Calculated properties

alpha-gallium(III) nitride, Mn_{Ga}-O_{N}, charge 0, spin 5/2, about Cs symmetry, nucleus: Mn with 3 N at 2.05 Å and 1 O at 2.16 Å, part of the defect and with the most spin
functional: DD-PBE0 on HSE06 geometries
remark: transition-metal guests' couplings missed their lab check; the orbital term is left out, and may be large
isotropic ⁵⁵Mn hyperfine coupling a: -94.9 MHz
axial ⁵⁵Mn hyperfine coupling b (A∥ = a + 2b): -2.35 MHz